Computed values

An O atom (bonded to 1 In, 2 Ga and 1 Zn; to 1 In and 2 Ga without the defect; 4.00 Å from the defect) at an O vacancy holding two H (charge 0; as two H on metals; the missing O was bonded to 3 Ga; nearest metals Ga at 1.6 Å, Ga at 2.1 Å, Ga at 2.8 Å, Ga at 2.9 Å and Zn at 3.3 Å) in non-crystalline InGaZnO4 formed by cooling at 3 kelvin per picosecond was studied in r2SCAN (remark: not checked against measurements; a learned potential made the glass; includes a lasting rearrangement of the glass; with the core hole its sign may differ), where its O 1s XPS binding energy shift (initial-state approximation) referenced to the mean of all O sites in the defect-free film equals 0.15 eV and its initial-state O 1s core-level binding energy shift relative to the same atom in the defect-free structure equals 0.16 eV.